* monoclinic HfO2, V_O–Ba_Hf, energetically preferred configuration in each charge state: DD-r2SCAN (remark: the supercell may bias an open shell's anisotropy; not checked against measurements) lowest diagonal component of the elastic dipole tensor in its principal axes, for charge state -1 and a Fermi level at the valence band edge (positive if it swells the crystal) 7.5 eV, middle principal elastic dipole moment at charge -1, Fermi level at VBM (sign convention: positive expands the crystal) 17.8 eV, largest eigenvalue of the defect force-dipole tensor at charge -1, with the Fermi level at the valence band edge (positive when the defect expands the lattice) 24.7 eV
* rutile SnO2 in P4_2/mnm, N_i defect, in the most stable geometry along its diffusion pathway: DFT-HSE06 (remark: not checked against measurements) lowest diagonal component of the elastic dipole tensor in its principal axes, for charge state +3 and a Fermi level at the valence band edge (positive if it swells the crystal) 9.9 eV, middle principal elastic dipole moment at charge +3, Fermi level at VBM (sign convention: positive expands the crystal) 16.4 eV, largest eigenvalue of the defect force-dipole tensor at charge +3, with the Fermi level at the valence band edge (positive when the defect expands the lattice) 19.4 eV
* 4H-SiC, complex of silicon-site vanadium and silicon-site boron, energetically preferred configuration in each charge state: DD-r2SCAN (remark: the pair may not be bound; not checked against measurements) lowest diagonal component of the elastic dipole tensor in its principal axes, for charge state -2 and a Fermi level at the valence band edge (positive if it swells the crystal) -1.0 eV, middle principal elastic dipole moment at charge -2, Fermi level at VBM (sign convention: positive expands the crystal) -0.8 eV, largest eigenvalue of the defect force-dipole tensor at charge -2, with the Fermi level at the valence band edge (positive when the defect expands the lattice) 3.2 eV
* θ-Al2O3 in C2/m, C on O's site next to a vacancy of O, in the lowest form on its migration path: DFT-r2SCAN (remark: depends on the cell's size; not checked against measurements) lowest eigenvalue of the elastic dipole tensor in charge state 0 (positive for lattice expansion) -29.1 eV, second-largest principal component of the elastic dipole tensor for charge state 0 (positive if the defect expands the lattice) 8.8 eV, elastic dipole tensor, max. principal value (q = 0, > 0 for expansion) 20.6 eV
* CuAu-type GaInAs2, V_As–Be_Ga, chemically ordered alloy, most stable configuration at every charge state: DFT-r2SCAN (remark: not checked against measurements) lowest eigenvalue of the elastic dipole tensor in charge state 0 (positive for lattice expansion) -17.1 eV, second-largest principal component of the elastic dipole tensor for charge state 0 (positive if the defect expands the lattice) -7.3 eV, elastic dipole tensor, max. principal value (q = 0, > 0 for expansion) -1.9 eV
* GaN, V_Ga–S_N, energetically preferred configuration in each charge state: DFT-HSE06 (remark: not checked against measurements) lowest diagonal component of the elastic dipole tensor in its principal axes, for charge state -1 and a Fermi level at the valence band edge (positive if it swells the crystal) 7.1 eV, middle principal elastic dipole moment at charge -1, Fermi level at VBM (sign convention: positive expands the crystal) 11.1 eV, largest eigenvalue of the defect force-dipole tensor at charge -1, with the Fermi level at the valence band edge (positive when the defect expands the lattice) 15.9 eV
* hexagonal GeO2, H_i–N_O, energetically preferred configuration in each charge state: DD-r2SCAN (remark: the supercell may bias an open shell's anisotropy; not checked against measurements) lowest diagonal component of the elastic dipole tensor in its principal axes, for charge state +1 and a Fermi level at the valence band edge (positive if it swells the crystal) -1.3 eV, middle principal elastic dipole moment at charge +1, Fermi level at VBM (sign convention: positive expands the crystal) 1.4 eV, largest eigenvalue of the defect force-dipole tensor at charge +1, with the Fermi level at the valence band edge (positive when the defect expands the lattice) 2.0 eV
* cubic Y2O3 in Ia-3, Co_Y defect, energetically preferred configuration in each charge state: DD-r2SCAN (remark: the supercell may bias an open shell's anisotropy; not checked against measurements) lowest diagonal component of the elastic dipole tensor in its principal axes, for charge state -2 and a Fermi level at the valence band edge (positive if it swells the crystal) 0.7 eV, middle principal elastic dipole moment at charge -2, Fermi level at VBM (sign convention: positive expands the crystal) 2.6 eV, largest eigenvalue of the defect force-dipole tensor at charge -2, with the Fermi level at the valence band edge (positive when the defect expands the lattice) 7.4 eV
* low quartz (SiO2), H_i–Hf_Si, energetically preferred configuration in each charge state: DFT-HSE06 (remark: not checked against measurements) lowest diagonal component of the elastic dipole tensor in its principal axes, for charge state +1 and a Fermi level at the valence band edge (positive if it swells the crystal) -0.9 eV, middle principal elastic dipole moment at charge +1, Fermi level at VBM (sign convention: positive expands the crystal) 4.5 eV, largest eigenvalue of the defect force-dipole tensor at charge +1, with the Fermi level at the valence band edge (positive when the defect expands the lattice) 8.3 eV
* AlN, Zn_Al–C_N, energetically preferred configuration in each charge state: DD-r2SCAN (remark: not checked against measurements) lowest diagonal component of the elastic dipole tensor in its principal axes, for charge state -1 and a Fermi level at the valence band edge (positive if it swells the crystal) 0.5 eV, middle principal elastic dipole moment at charge -1, Fermi level at VBM (sign convention: positive expands the crystal) 16.4 eV, largest eigenvalue of the defect force-dipole tensor at charge -1, with the Fermi level at the valence band edge (positive when the defect expands the lattice) 16.4 eV
* β-Ga2O3, Ge_Ga–Ca_Ga, energetically preferred configuration in each charge state: DFT-r2SCAN (remark: not checked against measurements) lowest eigenvalue of the elastic dipole tensor in charge state 0 (positive for lattice expansion) 10.2 eV, second-largest principal component of the elastic dipole tensor for charge state 0 (positive if the defect expands the lattice) 12.5 eV, elastic dipole tensor, max. principal value (q = 0, > 0 for expansion) 15.4 eV
* InP, H_i–Sn_In, energetically preferred configuration in each charge state: DFT-HSE06 (remark: the pair may not be bound) lowest diagonal component of the elastic dipole tensor in its principal axes, for charge state +2 and a Fermi level at the valence band edge (positive if it swells the crystal) 6.1 eV, middle principal elastic dipole moment at charge +2, Fermi level at VBM (sign convention: positive expands the crystal) 6.3 eV, largest eigenvalue of the defect force-dipole tensor at charge +2, with the Fermi level at the valence band edge (positive when the defect expands the lattice) 9.7 eV
* ZnO, Sn_Zn–Cu_Zn, energetically preferred configuration in each charge state: HSEsol (remark: not checked against measurements) lowest diagonal component of the elastic dipole tensor in its principal axes, for charge state +1 and a Fermi level at the valence band edge (positive if it swells the crystal) 5.4 eV, middle principal elastic dipole moment at charge +1, Fermi level at VBM (sign convention: positive expands the crystal) 12.9 eV, largest eigenvalue of the defect force-dipole tensor at charge +1, with the Fermi level at the valence band edge (positive when the defect expands the lattice) 14.9 eV
* Ge, Sb_Ge–As_Ge, energetically preferred configuration in each charge state: DD-r2SCAN lowest eigenvalue of the elastic dipole tensor in charge state 0 (positive for lattice expansion) 4.5 eV, second-largest principal component of the elastic dipole tensor for charge state 0 (positive if the defect expands the lattice) 4.5 eV, elastic dipole tensor, max. principal value (q = 0, > 0 for expansion) 10.8 eV
* GaAs, Ga_As defect, energetically preferred configuration in each charge state: DFT-r2SCAN lowest diagonal component of the elastic dipole tensor in its principal axes, for charge state -1 and a Fermi level at the valence band edge (positive if it swells the crystal) -2.0 eV, middle principal elastic dipole moment at charge -1, Fermi level at VBM (sign convention: positive expands the crystal) 4.0 eV, largest eigenvalue of the defect force-dipole tensor at charge -1, with the Fermi level at the valence band edge (positive when the defect expands the lattice) 4.0 eV
* c-BN, H_i–S_N, energetically preferred configuration in each charge state: DD-r2SCAN (remark: not checked against measurements) lowest eigenvalue of the elastic dipole tensor in charge state 0 (positive for lattice expansion) 32.9 eV, second-largest principal component of the elastic dipole tensor for charge state 0 (positive if the defect expands the lattice) 32.9 eV, elastic dipole tensor, max. principal value (q = 0, > 0 for expansion) 33.5 eV